DFT results

Calculations on the H-transfer step from adsorbed H2O to the Mo(110) surface, H2O* → OH* + H* with harmonic transition-state theory on optB88-vdW//rev-vdW-DF2 (remark: the same calculation in rev-vdW-DF2 missed its lab check on barriers) yield a log10 of the forward rate constant in s⁻¹ (200 °C) of 9.5, a log10 of the forward rate constant in s⁻¹ (300 °C) of 10.0, a log10 of the forward rate constant in s⁻¹ (400 °C) of 10.3, a log10 of the backward rate constant in s⁻¹ (300 °C, per site at unit coverages) of -2.3 and a log10 of the reaction probability per collision from the gas (300 °C) of -0.1.
With LDA, we obtain for lanthanum-doped HfO2 in the polar Pca2_1 phase, La on 6.25% of cation sites with compensating V_O on 1.56% of O sites ((001) film, equibiaxial strain +1%, one SQS realization, cell contents Hf30La2O63) (remark: not checked against measurements) a lattice constant a of 5.263 Å, a lattice constant b of 5.053 Å and a lattice constant c of 5.009 Å.
With B2GP-PLYP-D3(BJ)//ωB97X-D3(BJ), we obtain for dissociative electron attachment to gas-phase BF3(OH2) yielding F⁻ and BF2(OH2) (remark: not checked against measurements) a thermochemical threshold energy at 0 K of 3.98 eV.
Calculations on Y11Ni4In9 [No. 65] (r2SCAN-relaxed structure, c < a < b) with LAK yield a ballistic conductance per area (across the (001) plane) of 0.397 ×10¹⁵ S/m², a ballistic conductance per area (across the (100) plane) of 0.184 ×10¹⁵ S/m², a ballistic conductance per area (across the (010) plane) of 0.151 ×10¹⁵ S/m², a ballistic conductance per area (across the (110) plane) of 0.180 ×10¹⁵ S/m², a ballistic conductance per area (across the (101) plane) of 0.391 ×10¹⁵ S/m² and a ballistic conductance per area (across the (011) plane) of 0.394 ×10¹⁵ S/m².
With PBE0-D3(BJ)//ωB97M-V, we obtain for the gas-phase reaction In(iPr-fmd)3 + H2O → In(OH)(iPr-fmd)2 + HiPr-fmd (iPr-fmd: N,N'-diisopropylformamidinato) (remark: not checked against measurements; the saddle lies below the separated products; the reactants first form a complex; the barrier from the reactants' complex may be much higher) an activation enthalpy at 298 K (one step, from separated reactants) of -38.7 kJ/mol.
With r2SCAN, we obtain for an erbium substitutional on gallium in β-gallium oxide (4i Wyckoff site, 6 O neighbours, mean distance 2.00 Å) a distance from the Er atom to its nearest neighbour, O (charge 0) of 2.13 Å and a displacement of the Er atom from the lattice site (charge 0) of 0.15 Å.
With r2SCAN+rVV10, we obtain for the etch reaction LaF3(s) + 2 HCOOH(g) → LaF(HCOO)2(g) + 2 HF(g) of LaF3(s) [P-3c1] an overall reaction energy per atom removed of 4.31 eV.
With PW6B95-D3(BJ)//ωB97X-D3(BJ), we obtain for the gas-phase ligand exchange WF6 + TiCl4 → WClF5 + TiCl3F (remark: not checked against measurements) a reaction enthalpy at 298 K of 13.5 kJ/mol.